Q: What does r²SCAN give for orthorhombic BaSrTi2O6 (Amm2)?
A: The frequency of the lowest Γ-point optical mode (negative values denote imaginary frequencies) is -64.42 1/cm.